crystal, system, theory, H-O bond distance (bond that forms during the reaction) [angstrom], MBO of the H–O bond that forms in the reaction
product complex of the gas-phase silylation Rh(acac)(cod) + SiHCl3 → Rh(SiCl3)(cod) + Hacac, "singlet; Hacac: acetylacetone (enol), acac: acetylacetonate, cod: 1,5-cyclooctadiene", ωB97X-D3(BJ), 0.99, 0.90